Simulation summary

Holes in ilmenite-type CuVO3 (R-3) was studied in r2SCAN with spin–orbit coupling (remark: The undoped crystal's own electrons and holes change the coefficient by 10 μV/K or more up to 10¹⁹ per cm³ at 600 K and up to 10²⁰ at 900 K, and the second set's often at heavier doping and lower temperature too. Those values, of which some even have their sign reversed, hang on the gap, and on giving electrons and holes the same relaxation time. r2SCAN usually makes a gap too narrow. HSE06 gives these bands a gap of 1.43 eV), where its thermopower at 600 K for a doping level of 1e+18 cm⁻³ equals -64 uV/K, its thermopower at 600 K for a doping level of 1e+19 cm⁻³ equals 477 uV/K, its thermopower at 600 K for a doping level of 1e+20 cm⁻³ equals 477 uV/K and its thermopower at 600 K for a doping level of 1e+21 cm⁻³ equals 281 uV/K.
Within r2SCAN, Nb2InC MAX phase (P63/mmc) is found to have a percent expansion of the a axis for 1% volume expansion of 0.35 and a percentage change in lattice constant c for a volume change of 1% of 0.29.
the magnesium cadmium selenide Mg2CdSe3 (#9) was studied in r2SCAN and r2SCAN+rVV10, where its maximum polar LO phonon wavenumber equals 327 cm-1.
NH4NaPO3F·H2O (#7) was studied in r2SCAN+rVV10 and r2SCAN, where its longitudinal e_max equals 0.26 C m⁻², its max. longitudinal piezo coefficient d equals 6.0 pC/N, its highest shear-mode piezoelectric charge coefficient equals 10.6 pC/N, its absolute hydrostatic piezoelectric constant dh equals 2.7 pC/N, its maximum g33 over all directions equals 140 mV m/N and its largest electromechanical coupling k_t² equals 2.5 %.
Within r2SCAN+U, FeSeO3F (#14) (at T = 600 K) is found to have a heat-carrier mean free path (median) of 20 nm, a median heat-carrier speed of 2.6 km/s and a median relaxation time of heat-carrying phonons of 5.7 ps.
ZrAl2Y2Ba5O13 (#194) was studied in r2SCAN, where its computed smallest direct gap equals 2.98 eV.
Within r2SCAN with spin–orbit coupling, holes in WS2 (tungsten(IV) sulfide) (#187) (remark: The undoped crystal's own electrons and holes change the coefficient by 10 μV/K or more up to 10¹⁸ per cm³ at 900 K, and the second set's often at heavier doping and lower temperature too. Those values hang on the gap, and on giving electrons and holes the same relaxation time. r2SCAN usually makes a gap too narrow. HSE06 gives these bands a gap of 1.59 eV) is found to have a thermopower at 600 K for a doping level of 1e+18 cm⁻³ of 532 uV/K, a thermopower at 600 K for a doping level of 1e+19 cm⁻³ of 335 uV/K, a thermopower at 600 K for a doping level of 1e+20 cm⁻³ of 154 uV/K and a thermopower at 600 K for a doping level of 1e+21 cm⁻³ of 66 uV/K.
Holes in Heusler GaVRu2 was studied in HSE06 with spin–orbit coupling, where its thermopower at 600 K for a doping level of 1e+18 cm⁻³ equals -5 uV/K, its thermopower at 600 K for a doping level of 1e+19 cm⁻³ equals 12 uV/K, its thermopower at 600 K for a doping level of 1e+20 cm⁻³ equals 112 uV/K and its thermopower at 600 K for a doping level of 1e+21 cm⁻³ equals 49 uV/K.